First-principles data

| Compound | Case | Functional | Remark | Result |
|---|---|---|---|---|
| regular Ga-O bond in the near-interface region of SiO₂ on the polar surfaces of GaN | 0.0 Å into the GaN from interface 1, the Ga face, (0001), of GaN against SiO2, total charge 0, reaction: Ga-O + H2O → Ga-OH + H-O | RPBE | one path at one site in one model; not checked against measurements | ΔE_IS vs. neutral site + H₂O(g) -0.71 eV; E_TS relative to neutral site + H₂O(g) -0.61 eV |
| unbroken Ga-O bond near the interface between amorphous SiO₂ and β-Ga₂O₃(2̄01) | 0.0 Å into the β-Ga2O3 from interface 1, total charge 0, reaction: Ga-O + H2O → Ga-OH + H-O | HSE06 | one path at one site in one model; the bonds that change differ from those named; not checked against measurements | ΔE_IS vs. neutral site + H₂O(g) -0.10 eV; E_TS relative to neutral site + H₂O(g) 0.23 eV; energy of the reaction-path end point relative to the neutral site and H₂O at infinite separation -0.58 eV |
| oxygen vacancy close to the Si(001)–SiO₂ interface in structural model 3 | 0.1 Å into the amorphous SiO2 from interface 1, total charge 0, reaction: Si-Si + H2O → Si-OH + H-Si | r2SCAN+rVV10 | one path at one site in one model; not checked against measurements | ΔE_IS vs. neutral site + H₂O(g) -0.08 eV; E_TS relative to neutral site + H₂O(g) 1.66 eV; energy of the reaction-path end point relative to the neutral site and H₂O at infinite separation -0.72 eV |
| regular Si-N bond near the Si₃N₄/Si(001) interface | 1.8 Å into the amorphous Si3N4 from interface 1, total charge 0, reaction: among the atoms of Si-N + H2O, a step that breaks Si-N and O-H and forms Si-O and N-H | HISS | one path at one site in one model; not checked against measurements | ΔE_IS vs. neutral site + H₂O(g) 0.40 eV; energy of the reaction-path end point relative to the neutral site and H₂O at infinite separation 0.08 eV |
| missing O atom near the interface of Al-doped HfO₂/SiO₂ on an Si(001) substrate | 0.8 Å into the amorphous SiO2 from interface 2, the first interface of SiO2 with HfO2, total charge 0, reaction: Si-Si + H2O → Si-OH + H-Si | r2SCAN+rVV10 | one path at one site in one model; an end point may not be fully relaxed; not checked against measurements | ΔE_IS vs. neutral site + H₂O(g) -0.15 eV; E_TS relative to neutral site + H₂O(g) 1.42 eV; energy of the reaction-path end point relative to the neutral site and H₂O at infinite separation -1.45 eV |